First-principles data

DFT (r2SCAN) run on SnSb2Te4, sheet, +2.4% biaxial strain in its plane finished: ionisation energy = 5.24 eV
rVV10 run on SnGeSb4Te8 (R-3m) finished: a = 4.399 Å, length of lattice vector c = 83.45 Å, theoretical density = 6.052 g/cm3, average nearest-neighbor distance ⟨dNN⟩ = 3.088 Å, shortest Te–neighbor distance in the first coordination shell = 3.055 Å, longest center-to-vertex distance in the Te coordination polyhedron = 3.252 Å